DFT results

## CHCHCCHCHCHC/Pt(111) adsorption system
rev-vdW-DF2 results
minimum bond length from adsorbed-species carbon to surface platinum: 1.97 Å
longest carbon-carbon bond length in the adsorbate: 1.47 Å